Q: What does ωB97M-V//PBE0-D3(BJ) give for the gas-phase reaction ZnH(OiPr) → Zn(OiPr) + H?
A: The bond dissociation enthalpy at 298 K is 342.6 kJ/mol, the Gibbs energy of reaction at 298 K and 1 bar is 309 kJ/mol, the Gibbs energy of reaction at 500 K and 1 bar is 285 kJ/mol and the Gibbs energy of reaction at 700 K and 1 bar is 261 kJ/mol.

Q: What does ωB97M-V//PBE0-D3(BJ) give for the gas-phase reaction SiHCl3 → SiCl3 + H?
A: The bond dissociation enthalpy at 298 K is 387.9 kJ/mol, the Gibbs energy of reaction at 298 K and 1 bar is 352 kJ/mol, the Gibbs energy of reaction at 500 K and 1 bar is 327 kJ/mol and the Gibbs energy of reaction at 700 K and 1 bar is 301 kJ/mol.

Q: What does ωB97M(2)//PBE0-D3(BJ) give for the gas-phase reaction GaEt3(NHMe2) → GaEt3 + HNMe2 (remark: this method missed its lab check)?
A: The bond dissociation enthalpy at 298 K is 88.6 kJ/mol.

Task: estimate the CCSD(T)//PBE0-D3(BJ) result for the gas-phase reaction BMe2(NEt2) → BMe(NEt2) + Me (remark: not checked against measurements).
Answer: bond dissociation enthalpy at 298 K 424.6 kJ/mol

Task: estimate the PBE0-D3(BJ) result for the gas-phase reaction Bi(NMe2) → Bi + NMe2 (remark: not checked against measurements; a ground state's spin is unsure).
Answer: bond dissociation enthalpy at 298 K 141.7 kJ/mol and reaction entropy at 298 K and 1 bar 120 J/(mol K)

Q: What does PBE0-D3(BJ) give for the gas-phase reaction Fe(CO)4(NMe3) → Fe(CO)3(NMe3) + CO (remark: this method missed its lab check; a ground state's spin is unsure)?
A: The bond dissociation enthalpy at 298 K is 111.0 kJ/mol and the reaction entropy at 298 K and 1 bar is 194 J/(mol K).

Task: estimate the CCSD(T)//PBE0-D3(BJ) result for the gas-phase reaction PMe2Br → PMe2 + Br.
Answer: bond dissociation enthalpy at 298 K 290.1 kJ/mol

Task: estimate the CCSD(T)//PBE0-D3(BJ) result for the gas-phase reaction Ru(PhEt)(C4H6) → Ru(PhEt) + butadiene (C4H6: butadiene, PhEt: ethylbenzene) (remark: not checked against measurements).
Answer: bond dissociation enthalpy at 298 K 375.2 kJ/mol